First-principles data

We ran PBEsol on silicon dioxide (Pbcn) (at the lattice parameters of GeO2) and found that its mean distance to the nearest neighbour is 1.838 Å and its mean distance from the Si site to its 6 nearest neighbours is 1.889 Å.
We ran PBE+D3(BJ) on SnSTe (P-6m2) (on the lattice of ReSTe) and found that its mean distance to the nearest neighbour is 2.779 Å and its mean distance from the Sn site to its 6 nearest neighbours is 2.802 Å.
When hafnium titanium vanadium sulfide (HfTi2VS8) (Pmmm) (+2% biaxial strain parallel to (100), zero out-of-plane strain) is calculated with PBE, the mean distance to the nearest neighbour is 2.408 Å, the shortest distance from Ti to its first shell of neighbours is 2.380 Å and the longest distance from Ti to its first shell of neighbours is 2.676 Å.
When ordered Zr0.4Ti0.6N (R-3m) (strained +4.5% in shear between [0001] and [1-100]) is calculated with LDA, the mean distance to the nearest neighbour is 2.093 Å, the shortest distance from Ti to its first shell of neighbours is 2.070 Å and the longest distance from Ti to its first shell of neighbours is 2.145 Å.